formula; symmetry; system; method; result
MnSb; -; (10-10) film, about 10 Å thick, with Bi for the outermost Sb; WC; magnetic moment per atom 1.59 Bohr magnetons per atom
AlNb4Te8; F-43m; (001) slab, 11.2 Å thick layer; SevenNet-0 (machine-learned potential); surface energy per unit area 0.16 J/m^2
Na2Zn; I4/mcm; (101) surface, 6.7 Å film; GGA-PBE; "mean distance to the closest neighbouring atom 2.915 Å; separation of the film's two opposite outermost atomic planes 5.356 Å; shortest interatomic distance d_min 2.539 Å"
TaTiO4; Pmn21; -; GGA-PBEsol; magnetic moment per atom 0.06 Bohr magnetons per atom